| Formula | Symmetry | Case | measured | Method | Result |
|---|---|---|---|---|---|
| cubic Zn2PdHf | F-43m | - | - | r²SCAN | lattice constant a 6.315 Å |
| rhombohedral CuCo3TaTi | R3m | - | - | GGA-PBEsol | lattice constant a 4.739 Å; lattice constant c 11.31 Å |
| CrB-type NiB | - | O_B, 8.33% O | - | r²SCAN | lattice constant a 3.049 Å; lattice constant b 7.370 Å; lattice constant c 2.879 Å; mean distance from the doped site to its 2 nearest neighbours 1.524 Å; change in volume per atom 2.386 % |
| orthorhombic AlV5 | Cmmm | - | - | r²SCAN | lattice constant a 4.319 Å; lattice constant b 12.37 Å; lattice constant c 3.048 Å; density 5.744 g/cm³; mean distance to the nearest neighbour 2.517 Å; mean distance from V to its 8 nearest neighbours 2.595 Å |
| hexagonal InHf2N | P6_3/mmc | - | c = 14.74 Å (Cr2AlC type) | r²SCAN | lattice constant a 3.230 Å; lattice constant c 14.82 Å |
| cubic Co2NbMg | Fm-3m | - | - | r²SCAN | lattice constant a 6.024 Å; density 7.144 g/cm³; mean distance to the nearest neighbour 2.608 Å; shortest distance between two atoms 2.608 Å |
| monoclinic YSr2SbO6 | P2_1/c | S_O (site 3 of 3), 1 in 24 | - | HSE | lattice constant a 5.865 Å; lattice constant b 5.958 Å; lattice constant c 10.11 Å; mean distance from the doped site to its 2 nearest neighbours 2.435 Å; change in volume per atom 2.842 % |
| orthorhombic CoRu2Mo | Pmm2 | - | - | GGA-PBEsol | lattice constant a 3.734 Å; lattice constant b 3.738 Å; lattice constant c 7.429 Å; density 11.43 g/cm³; mean distance to the nearest neighbour 2.599 Å; mean distance from Ru to its 12 nearest neighbours 2.648 Å |